DFT results

PET-OMat-S (machine-learned potential) run on Au4InSn2Sb (No. 139) finished: volume = 23.9 Å³ per atom
PBEsol run on Sc6PtAl2 (No. 189) finished: volume = 20.9 Å³ per atom
r²SCAN run on Si2CN4 (No. 41), (010)-plane biaxial strain: -3% finished: volume = 12.5 Å³ per atom
PBEsol run on Pb3SnHf2O9 (P4/mmm), at 1.5 GPa finished: volume = 13.6 Å³ per atom